Compound	Space group	Functional	Result
K₂RaSnPo₄	I4̄2m	r2SCAN with spin–orbit coupling	spin splitting of the valence band 3 meV; valence-band spin-splitting coefficient α 0.18 eV Å; SOC-induced conduction-band spin splitting 1 meV; conduction band spin splitting parameter αc 0.08 eV Å
Rb2SnSbH	P21/m	r2SCAN with spin–orbit coupling	spin splitting of the valence band 0.00 meV; valence-band spin-splitting coefficient α 0.00 eV Å; SOC-induced conduction-band spin splitting 0.00 meV; conduction band spin splitting parameter αc 0.00 eV Å
ordered LiGa₀.₅Al₀.₅O₂	Pmn2₁	r2SCAN with spin–orbit coupling	spin splitting of the valence band 0.00 meV; SOC-induced conduction-band spin splitting 0.00 meV
barium zirconium oxide (Ba₂Zr₃O₈)	C2/m	r2SCAN with spin–orbit coupling	spin splitting of the valence band 0.00 meV; valence-band spin-splitting coefficient α 0.00 eV Å; SOC-induced conduction-band spin splitting 0.00 meV; conduction band spin splitting parameter αc 0.00 eV Å
Cs2Cd2SeS2	C2/m	r2SCAN with spin–orbit coupling	spin splitting of the valence band 0.00 meV; valence-band spin-splitting coefficient α 0.00 eV Å; SOC-induced conduction-band spin splitting 0.00 meV; conduction band spin splitting parameter αc 0.00 eV Å
sodium lanthanum mercury fluoride (NaLaHgF₆)	P3	r2SCAN with spin–orbit coupling	spin splitting of the valence band 0.00 meV; SOC-induced conduction-band spin splitting 0.00 meV
strontium selenide (SrSe₂)	C2/c	r2SCAN with spin–orbit coupling	spin splitting of the valence band 0.00 meV; valence-band spin-splitting coefficient α 0.00 eV Å; SOC-induced conduction-band spin splitting 0.00 meV; conduction band spin splitting parameter αc 0.00 eV Å
MgSeO₄	Cmcm	r2SCAN with spin–orbit coupling	spin splitting of the valence band 0.00 meV; valence-band spin-splitting coefficient α 0.00 eV Å; SOC-induced conduction-band spin splitting 0.00 meV; conduction band spin splitting parameter αc 0.00 eV Å